Compound & System & Theory & Remark & Transition-state H–H bond length for the bond being broken [Å] & Rigid-slab imaginary frequency at the first-order saddle point, given as a positive number [cm-1] & net charge on the adsorbate at the saddle point (Bader partitioning) [e] & ZPE correction to the forward barrier [eV] \\
\hline
the reaction H2* → 2 H* on Al-terminated Al3Ti(110) precovered with 11.4 Cl per nm² & 1.4 nm² cell & rev-vdW-DF2 & the layer has a lower arrangement that the search missed; the barrier may be far too high, as the path may not begin at the reactant's lowest pose; the surface itself rearranges; may include a further rebuilding of the surface; a lower path may have been missed; DFT didn't follow the whole path & 1.04 & 722 & -0.65 & -0.07 \\